First-principles data

* Sr₈O₇ [P4/mmm, No. 123]: r2SCAN+rVV10 theoretical energy gap 0.0 eV
* Bi9Sc6Ga8IrO36 [P2]: HSE06 theoretical energy gap 2.6 eV
* full-Heusler Rh₂TiSn: r2SCAN theoretical energy gap 0.0 eV
* Ag₅Ga₆O₁₂ [I4̄, No. 82]: r2SCAN theoretical energy gap 0.0 eV
* Zr₁₂O₂₃ [P1, No. 1]: HSE06 theoretical energy gap 2.1 eV
* Li₃₁GdPO₈Cl₁₅ [P4mm, No. 99]: HSE06 theoretical energy gap 2.9 eV
* Sn₂O₃ [R3m, No. 160]: HSE06 theoretical energy gap 1.6 eV
* NiAs-type BaO [P63/mmc]: HSE06 theoretical energy gap 3.8 eV [measured: BaO (Fm-3m): band gap = 4.2 eV (single crystal)]
* EuCu8Cd3Ge4Te4Se12 [Pm]: r2SCAN+rVV10 theoretical energy gap 0.0 eV
* IrSnGe [C2/m, No. 12]: r2SCAN theoretical energy gap 0.0 eV
* scheelite-type BaMoO₄: HSE06 theoretical energy gap 5.6 eV [measured: optical gap = 4.47 eV (scheelite, powder, ball-milled 30 min at 850 rpm, crystallite size 27 nm, UV-Vis absorption)]
* La3BiO6 [Ia-3]: HSEsol theoretical energy gap 3.4 eV
* Rb2Y3BO4N2 [R-3m]: DD-r2SCANH with spin-orbit coupling theoretical energy gap 5.4 eV
* Y₂AlBN₄ [I4̄, No. 82]: HSE06 theoretical energy gap 3.0 eV
* Bi₄Ru₆O₁₉ [P1, No. 1]: HSE06 theoretical energy gap 0.9 eV
* Cs₁₈O₅Te₃ [P2₁/m, No. 11]: r2SCAN theoretical energy gap 0.0 eV
* CdBeS₂ [I4̄2d, No. 122]: G0W0 with spin-orbit coupling theoretical energy gap 4.0 eV
* Zn3W3O8 [R-3m]: HSE06 theoretical energy gap 1.5 eV
* Ra₂CeOsO₆ [Fm3̄m, No. 225]: HSE06 theoretical energy gap 1.1 eV
* Cu16Zn8GeSi8Te15S16 [P1]: r2SCANh theoretical energy gap 0.6 eV
* RbCd26S26F [Fm-3m]: r2SCANh theoretical energy gap 1.6 eV
* CoSiN2 [I-42d]: HSE06+D3 theoretical energy gap 3.2 eV
* Na₂MoO₄ [P1̄, No. 2]: HSE06 theoretical energy gap 6.0 eV [measured: Na2MoO4 (Fd-3m): optical gap = 4.57 eV (absorption edge from [F(R)hv]^2 plot, UV-Vis diffuse reflectance)]
* Li₂ZnGeS₄ [Pmn2₁, No. 31]: HSE06 theoretical energy gap 3.4 eV [measured: Li2ZnGeS4 (β, monoclinic, Pc): band gap = 3.49 eV]
* Na4Li2(O2)(SO4)2 [I4/mmm]: HSE06 theoretical energy gap 5.2 eV
* ordered Ga₀.₅Al₀.₅As [Pna2₁, No. 33]: r2SCAN+rVV10 theoretical energy gap 1.6 eV
* Li₂ZnGeSe₂S₂ [Pmn2₁, No. 31]: HSE06 theoretical energy gap 3.1 eV
* YNb₂O₆ [Pmc2₁, No. 26]: r2SCAN theoretical energy gap 0.0 eV
* VCrP [P6̄2m, No. 189]: PBEsol theoretical energy gap 0.0 eV
* GdPd₁₅SbSe₃₁ [P1, No. 1]: HSE06 theoretical energy gap 0.5 eV
* Sr₁₆Ca₇AlVW₇O₄₈ [P1, No. 1]: r2SCANh theoretical energy gap 3.6 eV
* Zr3In [Pm-3n]: r2SCAN theoretical energy gap 0.0 eV